First-principles data

Q: What does HSE06 give for Ga on In's site next to Mg on In's site in bixbyite In2O3 (space group Ia-3) (charge 0, spin 1/2, on the In site with 6 O at a mean 2.18 Å and the In site with 6 O at a mean 2.19 Å, about C1 symmetry, nucleus: O with 1 Mg at 2.09 Å and 3 In at 2.18 to 2.29 Å, 2.58 Å from the atom with the most spin) (remark: a lower, rearranged state exists)?
A: The principal component of A(¹⁷O) with the smallest absolute value is -2.33 MHz, the ¹⁷O HFC principal value A_ii (second largest in magnitude) is -2.72 MHz, the principal component of A(¹⁷O) with the largest absolute value is -74.3 MHz and the core contribution to the ¹⁷O Fermi contact term is 20.8 MHz.

Q: What does HSE06 give for a C–La defect pair (C_Al–La_Al) in α-aluminum oxide (charge 0, spin 1/2, about C1 symmetry, nucleus: O with 1 C at 1.34 Å and 2 Al at 1.90 to 2.05 Å, 1.34 Å from the atom with the most spin)?
A: The principal component of A(¹⁷O) with the smallest absolute value is -22.3 MHz, the ¹⁷O HFC principal value A_ii (second largest in magnitude) is -23.0 MHz, the principal component of A(¹⁷O) with the largest absolute value is -63.2 MHz and the core contribution to the ¹⁷O Fermi contact term is 8.47 MHz.

Task: estimate the HSE06 result for F on O's site next to interstitial H in HfSiO4 (space group I41/amd) (charge -1, spin 1/2, about C1 symmetry, nucleus: O with 1 Si at 1.67 Å and 2 Hf at 2.09 to 2.14 Å, 4.73 Å from the atom with the most spin) (remark: this charge is never the stable one).
Answer: principal component of A(¹⁷O) with the smallest absolute value -7.59 MHz, ¹⁷O HFC principal value A_ii (second largest in magnitude) -7.69 MHz, principal component of A(¹⁷O) with the largest absolute value -10.4 MHz and core contribution to the ¹⁷O Fermi contact term 0.50 MHz

Task: estimate the HSE06 result for O on N's site next to Zr on Al's site in wurtzite AlN (space group P63mc) (charge -1, spin 1/2, about Cs symmetry, nucleus: O with 3 Al at 1.78 to 1.96 Å and 1 Zr at 2.11 Å, part of the defect, 2.11 Å from the atom with the most spin).
Answer: principal component of A(¹⁷O) with the smallest absolute value 2.53 MHz, ¹⁷O HFC principal value A_ii (second largest in magnitude) 6.26 MHz, principal component of A(¹⁷O) with the largest absolute value 8.80 MHz and core contribution to the ¹⁷O Fermi contact term -0.12 MHz

Q: What does HSE06 give for a C–Hf defect pair (C_O–Hf_Zr) in baddeleyite (zirconium dioxide) (charge -1, spin 1/2, on the O site with 4 Zr at a mean 2.21 Å, about C1 symmetry, nucleus: O with 1 Hf at 2.15 Å and 3 Zr at 2.19 to 2.26 Å, 2.69 Å from the atom with the most spin) (remark: this charge is never the stable one)?
A: The principal component of A(¹⁷O) with the smallest absolute value is -4.06 MHz, the ¹⁷O HFC principal value A_ii (second largest in magnitude) is -4.21 MHz, the principal component of A(¹⁷O) with the largest absolute value is -19.0 MHz and the core contribution to the ¹⁷O Fermi contact term is 3.60 MHz.

Task: estimate the HSE06 result for Li on Mg's site next to N on O's site in MgO (space group Fm-3m) (charge +1, spin 1/2, about C1 symmetry, nucleus: O with 6 Mg at 2.09 to 2.14 Å, 2.79 Å from the atom with the most spin) (remark: this charge is never the stable one).
Answer: principal component of A(¹⁷O) with the smallest absolute value 1.42 MHz, ¹⁷O HFC principal value A_ii (second largest in magnitude) 1.57 MHz, principal component of A(¹⁷O) with the largest absolute value -5.76 MHz and core contribution to the ¹⁷O Fermi contact term 1.75 MHz

Q: What does HSE06 give for substitutional Cd on the Si site (Cd_Si) in quartz (silicon dioxide) (space group P3_221) (charge -1, spin 1/2, about C1 symmetry, nucleus: O with 2 Si at 1.60 to 1.62 Å, 2.55 Å from the atom with the most spin)?
A: The principal component of A(¹⁷O) with the smallest absolute value is 6.32 MHz, the ¹⁷O HFC principal value A_ii (second largest in magnitude) is 6.33 MHz, the principal component of A(¹⁷O) with the largest absolute value is -24.6 MHz and the core contribution to the ¹⁷O Fermi contact term is 8.32 MHz.

Task: estimate the HSE06 result for Fe on Ga's site next to interstitial Li in β-Ga2O3 (space group C2/m) (charge +1, spin 5/2, on the Ga site with 6 O at a mean 2.00 Å, about C1 symmetry, nucleus: O with 2 Ga at 1.83 to 1.96 Å and 1 Fe at 1.94 Å, 1.94 Å from the atom with the most spin).
Answer: principal component of A(¹⁷O) with the smallest absolute value -9.59 MHz, ¹⁷O HFC principal value A_ii (second largest in magnitude) -12.5 MHz, principal component of A(¹⁷O) with the largest absolute value -18.8 MHz and core contribution to the ¹⁷O Fermi contact term 3.91 MHz

Q: What does HSE06 give for a Mg–W defect pair (Mg_Hf–W_Hf) in ordered Hf0.5Zr0.5O2 (space group Pc) (polar orthorhombic phase, Hf and Zr in alternate (001) planes, charge -1, spin 1/2, about C1 symmetry, nucleus: O with 1 W at 1.92 Å and 2 Zr at 2.11 to 2.19 Å, 1.92 Å from the atom with the most spin)?
A: The principal component of A(¹⁷O) with the smallest absolute value is 5.64 MHz, the ¹⁷O HFC principal value A_ii (second largest in magnitude) is -5.80 MHz, the principal component of A(¹⁷O) with the largest absolute value is 8.68 MHz and the core contribution to the ¹⁷O Fermi contact term is 0.14 MHz.

Task: estimate the HSE06 result for substitutional Ag on the Ti site (Ag_Ti) in tetragonal STO (space group I4/mcm) (charge -1, spin 1, about C1 symmetry, nucleus: O with 1 Ti at 1.84 Å, 1 Ag at 2.09 Å and 3 Sr at 2.57 to 2.77 Å, 2.09 Å from the atom with the most spin, mean of 3 alike) (remark: some of the distortion may be the host's own).
Answer: principal component of A(¹⁷O) with the smallest absolute value -27.3 MHz, ¹⁷O HFC principal value A_ii (second largest in magnitude) -27.4 MHz, principal component of A(¹⁷O) with the largest absolute value -64.8 MHz and core contribution to the ¹⁷O Fermi contact term 10.3 MHz

Task: estimate the HSE06 result for substitutional vanadium on the Ti site in anatase titania (space group I4_1/amd) (charge -1, spin 1, about C2v symmetry, nucleus: O with 3 Ti at 1.90 to 2.01 Å, 4.28 Å from the atom with the most spin, mean of 2 alike).
Answer: principal component of A(¹⁷O) with the smallest absolute value -0.33 MHz, ¹⁷O HFC principal value A_ii (second largest in magnitude) -0.57 MHz, principal component of A(¹⁷O) with the largest absolute value -0.78 MHz and core contribution to the ¹⁷O Fermi contact term 0.01 MHz

Task: estimate the HSE06 result for substitutional Sc on the Hf site (Sc_Hf) in o-hafnia (space group Pca2_1) (charge +1, spin 1, about C1 symmetry, nucleus: O with 1 Sc at 2.15 Å and 2 Hf at 2.23 to 2.25 Å, with the most spin, mean of 2 alike) (remark: a lower, rearranged state exists; the electron may be partly the host's own).
Answer: principal component of A(¹⁷O) with the smallest absolute value 36.2 MHz, ¹⁷O HFC principal value A_ii (second largest in magnitude) 37.7 MHz, principal component of A(¹⁷O) with the largest absolute value -145 MHz and core contribution to the ¹⁷O Fermi contact term 52.2 MHz

Task: estimate the HSE06 result for substitutional Tc on the Sn site (Tc_Sn) in rutile stannic oxide (charge +1, spin 1, about C2h symmetry, nucleus: O with 1 Tc at 1.99 Å and 2 Sn at 2.09 to 2.10 Å, 1.99 Å from the atom with the most spin, mean of 2 alike).
Answer: principal component of A(¹⁷O) with the smallest absolute value 0.00 MHz, ¹⁷O HFC principal value A_ii (second largest in magnitude) 5.41 MHz, principal component of A(¹⁷O) with the largest absolute value -10.7 MHz and core contribution to the ¹⁷O Fermi contact term 4.13 MHz

Q: What does HSE06 give for a W–vacancy defect pair (W_In–V_In) in IGZO (space group P2/m) (Ga and Zn ordered in rows, charge -1, spin 1/2, on the In site with 6 O at a mean 2.19 Å and the In site with 6 O at a mean 2.19 Å, about C1 symmetry, nucleus: O with 1 W at 1.92 Å, 1 Ga at 1.96 Å and 1 In at 2.23 Å, 1.92 Å from the atom with the most spin) (remark: sensitive to the k-mesh)?
A: The principal component of A(¹⁷O) with the smallest absolute value is 7.77 MHz, the ¹⁷O HFC principal value A_ii (second largest in magnitude) is 10.2 MHz, the principal component of A(¹⁷O) with the largest absolute value is -11.5 MHz and the core contribution to the ¹⁷O Fermi contact term is 2.19 MHz.

Task: estimate the HSE06 result for an Y–vacancy defect pair (Y_Ge–V_O) in α-quartz germania (charge 0, spin 1/2, about C1 symmetry, nucleus: O with 2 Ge at 1.77 to 1.78 Å and 1 Y at 2.90 Å, 1.78 Å from the atom with the most spin) (remark: this charge is never the stable one).
Answer: principal component of A(¹⁷O) with the smallest absolute value -25.1 MHz, ¹⁷O HFC principal value A_ii (second largest in magnitude) -25.9 MHz, principal component of A(¹⁷O) with the largest absolute value -77.2 MHz and core contribution to the ¹⁷O Fermi contact term 13.6 MHz

Q: What does HSE06 give for Ge on Y's site next to a vacancy of O in cubic Y2O3 (space group Ia-3) (charge 0, spin 1/2, on the Y site with 6 O at a mean 2.28 Å, about C1 symmetry, nucleus: O with 1 Ge at 1.92 Å and 3 Y at 2.32 to 2.43 Å, 1.92 Å from the atom with the most spin) (remark: this charge is never the stable one)?
A: The principal component of A(¹⁷O) with the smallest absolute value is -1.61 MHz, the ¹⁷O HFC principal value A_ii (second largest in magnitude) is -4.41 MHz, the principal component of A(¹⁷O) with the largest absolute value is -25.9 MHz and the core contribution to the ¹⁷O Fermi contact term is 4.85 MHz.

Q: What does HSE06 give for substitutional Sn on the La site (Sn_La) in hexagonal lanthana (space group P-3m1) (charge 0, spin 1/2, about C3v symmetry, nucleus: O with 1 Sn at 2.09 Å and 3 La at 2.46 to 2.56 Å, 2.09 Å from the atom with the most spin, mean of 3 alike) (remark: this charge is never the stable one)?
A: The principal component of A(¹⁷O) with the smallest absolute value is -48.9 MHz, the ¹⁷O HFC principal value A_ii (second largest in magnitude) is -49.4 MHz, the principal component of A(¹⁷O) with the largest absolute value is -105 MHz and the core contribution to the ¹⁷O Fermi contact term is 15.1 MHz.

Q: What does HSE06 give for Mo on Zn's site in wurtzite ZnO (space group P63mc) (charge +2, spin 1, about C3v symmetry, nucleus: O with 4 Zn at 1.92 to 1.99 Å, 4.35 Å from the atom with the most spin, mean of 6 alike)?
A: The principal component of A(¹⁷O) with the smallest absolute value is -0.67 MHz, the ¹⁷O HFC principal value A_ii (second largest in magnitude) is -0.75 MHz, the principal component of A(¹⁷O) with the largest absolute value is -1.47 MHz and the core contribution to the ¹⁷O Fermi contact term is 0.11 MHz.